First-principles data

- α-cristobalite SiO2(101) with 2.4 OSiMe3 and 2.4 OH per nm², Nb atom (bonded to 5 Cl, and to O of the surface) of intact adsorbed NbCl5, coverage 0.61 per nm²: HSE06 ΔSCF on r2SCAN+rVV10 geometries (remark: its lab check passed, but had no case like this; one of several forms of this termination; its calibration, in a metal, may not carry over; less sure, as electrons probably drifted into a level that the hole pulls down; less sure for a transition metal in a compound) Nb 3d5/2 core-level binding energy (CLBE, from the surface's pre-adsorption vacuum level, aligned to one measured peak) 213.10 eV